Q: What does ensemble Monte Carlo (on r2SCAN's valleys corrected by HSE06) give for lithium zirconium nitride (P-3m1, trigonal)?
A: The peak electron drift velocity is 1.48 10⁷ cm/s, the field required for 90% of maximum electron velocity is 930 kV/cm, the longitudinal electron mobility (∥ E, Monte Carlo) is 64 cm²/(V s), the ensemble-averaged electron energy at a field strength of 100 kV/cm is 0.045 eV, the electron ⟨v⟩ over the first 50 nm travelled at F = 100 kV/cm is 0.46 10⁷ cm/s and the electron v_d (100 kV/cm) is 0.47 10⁷ cm/s.

Task: estimate the ensemble Monte Carlo (on r2SCAN's valleys corrected by HSE06, with an input set by hand) result for Ga4SbP3 (P-43m, cubic) (bands: hse06, direction: fastest, kelvin: 300, field: 100, length: 50, mass: 0.27) (remark: with an input chosen by hand).
Answer: peak electron drift velocity 0.92 10⁷ cm/s, electron v_d (100 kV/cm) 0.79 10⁷ cm/s and electron ⟨v⟩ over the first 50 nm travelled at F = 100 kV/cm 1.15 10⁷ cm/s

Q: What does ensemble Monte Carlo (on r2SCAN's valleys corrected by HSE06, with an input set by hand) give for CuAu-ordered GaAlAs2 (P-4m2, tetragonal) (bands: hse06, direction: fastest, kelvin: 300, field: 100, length: 50, deformation: 0.5) (remark: with an input chosen by hand)?
A: The peak electron drift velocity is 1.48 10⁷ cm/s, the field required for 90% of maximum electron velocity is 10 kV/cm, the relative decrease in electron velocity between the peak-velocity field and twice that field is 10 %, the electron v_d (100 kV/cm) is 0.98 10⁷ cm/s, the ensemble-averaged electron energy at a field strength of 100 kV/cm is 0.824 eV and the electron ⟨v⟩ over the first 50 nm travelled at F = 100 kV/cm is 2.86 10⁷ cm/s.

Q: What does ensemble Monte Carlo (on r2SCAN's valleys corrected by HSE06, with an input set by hand) give for Ga2AlN3 (Imm2, orthorhombic) (bands: hse06, direction: fastest, kelvin: 300, field: 300, length: 50, height: 1.72) (remark: with an input chosen by hand)?
A: The peak electron drift velocity is 3.02 10⁷ cm/s, the field required for 90% of maximum electron velocity is 180 kV/cm, the threshold field E_th for peak electron velocity is 250 kV/cm, the relative decrease in electron velocity between the peak-velocity field and twice that field is 27 %, the electron v_d (300 kV/cm) is 2.93 10⁷ cm/s and the ensemble-averaged electron energy at a field strength of 300 kV/cm is 0.937 eV.

Task: estimate the ensemble Monte Carlo (on r2SCAN's valleys corrected by HSE06, with an input set by hand) result for Ca2SnO4 (Pbam) (bands: hse06, direction: fastest, kelvin: 300, field: 300, length: 50, mass: 0.4) (remark: with an input chosen by hand).
Answer: peak electron drift velocity 1.91 10⁷ cm/s, field required for 90% of maximum electron velocity 580 kV/cm, threshold field E_th for peak electron velocity 790 kV/cm, relative decrease in electron velocity between the peak-velocity field and twice that field 24 %, electron v_d (300 kV/cm) 1.23 10⁷ cm/s and ensemble-averaged electron energy at a field strength of 300 kV/cm 0.071 eV

Task: estimate the ensemble Monte Carlo (on r2SCAN's valleys corrected by HSE06) result for Ca2Sn3O8 (C2/m, monoclinic).
Answer: peak electron drift velocity 2.24 10⁷ cm/s, field required for 90% of maximum electron velocity 410 kV/cm, longitudinal electron mobility (∥ E, Monte Carlo) 180 cm²/(V s), ensemble-averaged electron energy at a field strength of 300 kV/cm 0.101 eV, electron ⟨v⟩ over the first 50 nm travelled at F = 300 kV/cm 1.62 10⁷ cm/s and electron v_d (300 kV/cm) 1.67 10⁷ cm/s

Q: What does ensemble Monte Carlo (on r2SCAN's valleys corrected by HSE06, with an input set by hand) give for CuSc5S8 (F-43m, cubic) (bands: hse06, direction: fastest, kelvin: 300, field: 100, length: 50, mass: 1.11) (remark: with an input chosen by hand)?
A: The peak electron drift velocity is 0.544 10⁷ cm/s, the field required for 90% of maximum electron velocity is 420 kV/cm, the relative decrease in electron velocity between the peak-velocity field and twice that field is 15 %, the electron v_d (100 kV/cm) is 0.21 10⁷ cm/s, the ensemble-averaged electron energy at a field strength of 100 kV/cm is 0.048 eV and the electron ⟨v⟩ over the first 50 nm travelled at F = 100 kV/cm is 0.20 10⁷ cm/s.

Task: estimate the ensemble Monte Carlo (on r2SCAN's valleys corrected by HSE06) result for CdZn3S4 (I-42m) (bands: hse06, direction: fastest, kelvin: 300, field: 100, length: 50).
Answer: peak electron drift velocity 1.94 10⁷ cm/s, field required for 90% of maximum electron velocity 56 kV/cm, threshold field E_th for peak electron velocity 71 kV/cm, relative decrease in electron velocity between the peak-velocity field and twice that field 34 %, electron v_d (100 kV/cm) 1.66 10⁷ cm/s and ensemble-averaged electron energy at a field strength of 100 kV/cm 0.881 eV

Q: What does ensemble Monte Carlo (on r2SCAN's valleys corrected by HSE06) give for NaInSe2 (R-3m, rhombohedral)?
A: The peak electron drift velocity is 0.94 10⁷ cm/s, the field required for 90% of maximum electron velocity is 100 kV/cm, the longitudinal electron mobility (∥ E, Monte Carlo) is 100 cm²/(V s), the ensemble-averaged electron energy at a field strength of 100 kV/cm is 0.122 eV, the electron ⟨v⟩ over the first 50 nm travelled at F = 100 kV/cm is 0.81 10⁷ cm/s and the electron v_d (100 kV/cm) is 0.84 10⁷ cm/s.

Task: estimate the ensemble Monte Carlo (on r2SCAN's valleys corrected by HSE06) result for CsZnScTe3 (Cmcm, orthorhombic) (remark: with couplings borrowed from higher states, still rising where the simulation ends).
Answer: peak electron drift velocity 0.73 10⁷ cm/s

Task: estimate the ensemble Monte Carlo (on r2SCAN's valleys corrected by HSE06, with an input set by hand) result for BeGeAs2 (I-42d, tetragonal) (bands: hse06, direction: fastest, kelvin: 300, field: 100, length: 50, height: 0.6) (remark: with an input chosen by hand).
Answer: peak electron drift velocity 0.78 10⁷ cm/s, field required for 90% of maximum electron velocity 23 kV/cm, relative decrease in electron velocity between the peak-velocity field and twice that field 10 %, electron v_d (100 kV/cm) 0.68 10⁷ cm/s, ensemble-averaged electron energy at a field strength of 100 kV/cm 0.305 eV and electron ⟨v⟩ over the first 50 nm travelled at F = 100 kV/cm 1.11 10⁷ cm/s

Q: What does ensemble Monte Carlo (on r2SCAN's valleys corrected by HSE06) give for Mg2Cd3Se5 (I-4m2)?
A: The peak electron drift velocity is 1.77 10⁷ cm/s, the field required for 90% of maximum electron velocity is 36 kV/cm, the longitudinal electron mobility (∥ E, Monte Carlo) is 510 cm²/(V s) and the electron ⟨v⟩ over the first 50 nm travelled at F = 100 kV/cm is 2.72 10⁷ cm/s.

Q: What does ensemble Monte Carlo (on r2SCAN's valleys corrected by HSE06, with an input set by hand) give for beta-Ga2O3 (C2/m) (bands: hse06, direction: fastest, kelvin: 300, field: 20, length: 50, mass: 0.4, deformation: 0.66) (remark: with an input chosen by hand)?
A: The peak electron drift velocity is 2.15 10⁷ cm/s, the field required for 90% of maximum electron velocity is 520 kV/cm, the threshold field E_th for peak electron velocity is 680 kV/cm, the relative decrease in electron velocity between the peak-velocity field and twice that field is 32 %, the electron v_d (20 kV/cm) is 0.256 10⁷ cm/s and the ensemble-averaged electron energy at a field strength of 20 kV/cm is 0.041 eV.

Task: estimate the ensemble Monte Carlo (on r2SCAN's valleys corrected by HSE06, with an input set by hand) result for orthorhombic indium vanadate (bands: hse06, direction: fastest, kelvin: 300, field: 300, length: 50, alpha: 1.0) (remark: with an input chosen by hand, still rising where the simulation ends).
Answer: peak electron drift velocity 1.10 10⁷ cm/s

Q: What does ensemble Monte Carlo (on r2SCAN's valleys corrected by HSE06) give for ZnGeAsP (Cc, monoclinic) (bands: hse06, direction: fastest, kelvin: 300, field: 100, length: 50)?
A: The peak electron drift velocity is 0.884 10⁷ cm/s, the field required for 90% of maximum electron velocity is 12 kV/cm, the relative decrease in electron velocity between the peak-velocity field and twice that field is 7 %, the electron v_d (100 kV/cm) is 0.71 10⁷ cm/s, the ensemble-averaged electron energy at a field strength of 100 kV/cm is 0.224 eV and the electron ⟨v⟩ over the first 50 nm travelled at F = 100 kV/cm is 1.00 10⁷ cm/s.

Task: estimate the ensemble Monte Carlo (on r2SCAN's valleys corrected by HSE06, with an input set by hand) result for Li2SnN2 (P-3m1, trigonal) (bands: hse06, direction: fastest, kelvin: 300, field: 300, length: 50, alpha: 0.1) (remark: with an input chosen by hand).
Answer: peak electron drift velocity 2.43 10⁷ cm/s, field required for 90% of maximum electron velocity 160 kV/cm, threshold field E_th for peak electron velocity 220 kV/cm, relative decrease in electron velocity between the peak-velocity field and twice that field 31 %, electron v_d (300 kV/cm) 2.17 10⁷ cm/s and ensemble-averaged electron energy at a field strength of 300 kV/cm 0.699 eV

Task: estimate the ensemble Monte Carlo (on r2SCAN's valleys corrected by HSE06) result for NaBiSe2 (R-3m).
Answer: peak electron drift velocity 1.29 10⁷ cm/s, field required for 90% of maximum electron velocity 49 kV/cm, longitudinal electron mobility (∥ E, Monte Carlo) 300 cm²/(V s), ensemble-averaged electron energy at a field strength of 100 kV/cm 0.511 eV, electron ⟨v⟩ over the first 50 nm travelled at F = 100 kV/cm 1.73 10⁷ cm/s and electron v_d (100 kV/cm) 1.17 10⁷ cm/s

Q: What does ensemble Monte Carlo (on r2SCAN's valleys corrected by HSE06, with an input set by hand) give for ilmenite magnesium metastannate (bands: hse06, direction: fastest, kelvin: 300, field: 100, length: 50, screening: 0.0892) (remark: with an input chosen by hand)?
A: The peak electron drift velocity is 2.244 10⁷ cm/s, the field required for 90% of maximum electron velocity is 200 kV/cm, the electron v_d (100 kV/cm) is 1.53 10⁷ cm/s, the ensemble-averaged electron energy at a field strength of 100 kV/cm is 0.073 eV, the electron ⟨v⟩ over the first 50 nm travelled at F = 100 kV/cm is 1.42 10⁷ cm/s and the longitudinal electron mobility (∥ E, Monte Carlo) is 520 cm²/(V s).

Q: What does ensemble Monte Carlo (on r2SCAN's valleys corrected by HSE06, with an input set by hand) give for Ag3SbS4 (Pmn21) (bands: hse06, direction: fastest, kelvin: 300, field: 20, length: 50, mass: 0.26) (remark: with an input chosen by hand)?
A: The peak electron drift velocity is 0.99 10⁷ cm/s, the field required for 90% of maximum electron velocity is 42 kV/cm, the relative decrease in electron velocity between the peak-velocity field and twice that field is 15 %, the electron v_d (20 kV/cm) is 0.565 10⁷ cm/s, the ensemble-averaged electron energy at a field strength of 20 kV/cm is 0.057 eV and the electron ⟨v⟩ over the first 50 nm travelled at F = 20 kV/cm is 0.49 10⁷ cm/s.

Task: estimate the ensemble Monte Carlo (on r2SCAN's valleys corrected by HSE06, with an input set by hand) result for Sr2ZnMoO6 (I4/m, tetragonal) (bands: hse06, direction: fastest, kelvin: 300, field: 300, length: 50, deformation: 0.5) (remark: with an input chosen by hand, with imaginary phonons left out, with couplings borrowed from higher states).
Answer: peak electron drift velocity 0.79 10⁷ cm/s, field required for 90% of maximum electron velocity 1300 kV/cm, electron v_d (300 kV/cm) 0.40 10⁷ cm/s, ensemble-averaged electron energy at a field strength of 300 kV/cm 0.056 eV, electron ⟨v⟩ over the first 50 nm travelled at F = 300 kV/cm 0.40 10⁷ cm/s and longitudinal electron mobility (∥ E, Monte Carlo) 20 cm²/(V s)

Q: What does ensemble Monte Carlo (on r2SCAN's valleys corrected by HSE06, with an input set by hand) give for K2MgTe2 (Ibam, orthorhombic) (bands: hse06, direction: fastest, kelvin: 300, field: 100, length: 50, height: 0.22) (remark: with an input chosen by hand)?
A: The peak electron drift velocity is 0.62 10⁷ cm/s, the field required for 90% of maximum electron velocity is 51 kV/cm, the threshold field E_th for peak electron velocity is 69 kV/cm, the relative decrease in electron velocity between the peak-velocity field and twice that field is 26 %, the electron v_d (100 kV/cm) is 0.54 10⁷ cm/s and the ensemble-averaged electron energy at a field strength of 100 kV/cm is 0.224 eV.

Task: estimate the ensemble Monte Carlo (on r2SCAN's valleys corrected by HSE06) result for Zn2SiO5 (Imm2, orthorhombic) (remark: still rising where the simulation ends).
Answer: peak electron drift velocity 1.79 10⁷ cm/s

Task: estimate the ensemble Monte Carlo (on r2SCAN's valleys corrected by HSE06) result for brownmillerite-type Sr2In2O5.
Answer: peak electron drift velocity 2.03 10⁷ cm/s, field required for 90% of maximum electron velocity 350 kV/cm, longitudinal electron mobility (∥ E, Monte Carlo) 130 cm²/(V s), ensemble-averaged electron energy at a field strength of 300 kV/cm 0.148 eV, electron ⟨v⟩ over the first 50 nm travelled at F = 300 kV/cm 1.604 10⁷ cm/s and electron v_d (300 kV/cm) 1.68 10⁷ cm/s

Q: What does ensemble Monte Carlo (on r2SCAN's valleys corrected by HSE06, with an input set by hand) give for K3Ag3As2 (R-3m) (bands: hse06, direction: fastest, kelvin: 300, field: 100, length: 50, screening: 0) (remark: with an input chosen by hand)?
A: The peak electron drift velocity is 0.35 10⁷ cm/s, the field required for 90% of maximum electron velocity is 1.5 kV/cm, the relative decrease in electron velocity between the peak-velocity field and twice that field is 7 %, the electron v_d (100 kV/cm) is 0.22 10⁷ cm/s, the ensemble-averaged electron energy at a field strength of 100 kV/cm is 0.698 eV and the electron ⟨v⟩ over the first 50 nm travelled at F = 100 kV/cm is 1.41 10⁷ cm/s.